r2SCAN+rVV10 on r2SCAN geometries predicts that an interstitial Co atom in OSG (SiCOH) with two methyl groups per three Si atoms (charge +2, Fermi level at the gap centre, ⟨lowest-energy site⟩ averaged over the simulation cells) (remark: not checked against measurements; the glass is a bond-switching model) has a solution energy (against bulk Co) of 4.34 eV and a solution energy (against a free Co atom) of -0.55 eV.

r²SCAN predicts that interstitial F in non-crystalline Ga-Zn oxide of metal ratio Ga:Zn = 1:5 (charge state -1, F⁻ ion bound to Zn (2.01 Å), Zn (2.09 Å) and Zn (2.14 Å)) (remark: a learned potential made the glass) has a highest harmonic wavenumber of the defect's atoms, with the host held of 340 cm-1 and a Bader charge of that F of -0.79 e.

r2SCAN ΔSCF gives the (F$_\text{C}$ + P$_\text{C}$) complex in 4H-SiC (space group P6$_{3}$mc) (4H polytype, charge 0, on the C site with 4 Si at 1.89 Å, atom: P with 4 Si at 2.15 to 2.27 Å, part of the defect) (remark: such values missed their lab check, which had only other elements) a core-level P 2p binding-energy shift (relative to P on Si's site at charge +1) of -3.75 eV, an initial-state part of the P 2p shift (relative to P on Si's site at charge +1) of -3.50 eV and a final-state (screening) part of the P 2p shift (relative to P on Si's site at charge +1) of -0.25 eV.

optB88-vdW//rev-vdW-DF2 gives RhF$_{3}$ on Si-terminated RhSi(011) (MnP prototype, axes b < a < c) (remark: the same calculation in rev-vdW-DF2 missed its lab check on binding energies) a harmonic free energy of adsorption at 10 Pa (200 °C) of -3.80 eV, a harmonic free energy of adsorption at 10 Pa (300 °C) of -3.52 eV and a harmonic free energy of adsorption at 10 Pa (400 °C) of -3.24 eV.

PBE0-D3(BJ) predicts that gaseous MnCp(CO)2(CNMe) (CNMe: methyl isocyanide) has a shortest Mn-C distance (centre to ligand) of 1.767 Å, a longest Mn-C distance (centre to ligand) of 2.139 Å, an intrinsic atomic orbital charge on the central Mn of 0.57 e and a Bader charge on the central Mn of 0.95 e.

scalar-relativistic Hartree-Fock predicts that a free pair of neutral rubidium and technetium atoms (lowest state found, E(AB) − E(A) − E(B)) (remark: not checked against measurements) has an interaction energy (0.3 Å apart) of 9788.7 eV, an interaction energy (0.4 Å apart) of 4648.1 eV, an interaction energy (0.45 Å apart) of 3331.2 eV, an interaction energy (0.5 Å apart) of 2375.0 eV, an interaction energy (0.6 Å apart) of 1306.6 eV and an interaction energy (0.7 Å apart) of 784.9 eV.

r2SCAN+rVV10 gives polar Pca2₁ HfO$_{2}$ containing Ba on 3.12% of cation sites together with compensating O-site vacancies on 1.56% of O sites ((111) film, in-plane biaxial strain -2%, a single quasi-random Hf$_{31}$BaO$_{63}$ configuration) a density of 10.631 g/cm³ and an effective polar phonon frequency of 318 cm-1.

transition-state theory on rev-vdW-DF2//r2SCAN+rVV10 predicts that the reaction O-H* + Ru(EtCp)2 → O-Ru(EtCp)* + EtCpH (Ru(EtCp)2 = bis(ethylcyclopentadienyl)ruthenium) at a full inhibitor layer of (tert-butyl)(dimethylamino)dimethylsilane (bound by SiMe2(tBu)(NMe2) + H* → SiC6H15* + C2H7N; 0.7 per nm²) on SiOCH, modeled as methylated amorphous SiO$_{2}$ with 2.8 Si-CH$_{3}$ and 1.4 OH per nm² (1.45 nm² surface unit cell, gas-phase pressure of 10 Pa) (remark: not checked against measurements; one patch of a glass that a learned potential made; the slab may have a lower form; with estimated vibrations) has a Arrhenius activation energy of the reaction from the adsorbed state (250 °C) of 2.46 eV, a log10 of the rate constant of the reaction from the adsorbed state in s⁻¹ (250 °C) of -10.5, a log10 of the reverse rate constant in s⁻¹ (250 °C) of 7.3, a Arrhenius activation energy of desorption of the gaseous product (250 °C) of 1.32 eV, a log10 of the rate constant of desorption of the gaseous product in s⁻¹ (250 °C) of 6.5 and a log10 of the reaction probability per collision (250 °C) of -23.5.

DLPNO-CCSD(T)/CBS//B3LYP-D4 plus ωB97M-V/SMD solvation gives the reaction of SiF$_{2}$(SiH$_{3}$)$_{2}$ with NH$_{3}$ in water to give SiF$_{2}$(NH$_{2}$)(SiH$_{3}$) and SiH$_{4}$ (undissociated solutes at 1 mol L⁻¹ in pure water, no explicit solvent molecules) (remark: checked against only a few measurements) a Gibbs energy of reaction at 25 °C of -89.4 kJ/mol.

r²SCAN predicts that an In atom (bonded to 4 O and 1 H; to 4 O without the defect; 2.17 Å from the defect) at interstitial H (charge -1; as H on metal; nearest metals In at 1.8 Å, Zn at 2.0 Å, In at 2.2 Å, In at 2.7 Å and Zn at 2.8 Å) in amorphous InGaZnO$_{4}$ (a-InGaZnO$_{4}$) (remark: not checked against measurements; a learned potential made the glass; usually not the lowest form at this charge; without the cell's charged background, about 0.2 eV higher per unit of positive charge; with the core hole its sign may differ) has an initial-state In 1s binding-energy shift (relative to its element's mean in the defect-free film) of 0.32 eV and an initial-state In 1s binding-energy shift (relative to the same atom without the defect) of -0.28 eV.

ωB97M-V//ωB97X-D3(BJ) predicts that the gas-phase DEA reaction MgBr$_{2}$ + e⁻ → MgBr⁻ + Br (remark: not checked against measurements) has a thermochemical threshold energy at 0 K of 2.39 eV.

optB88-vdW//rev-vdW-DF2 gives the reaction AlH2(dmap)* → AlH(dmap)* + H* on Al-terminated θ-CuAl2(001) (dmap: 1-dimethylamino-2-propoxide) (remark: this method puts whole depositions too far uphill) a reaction energy (each species adsorbed separately) of 0.32 eV.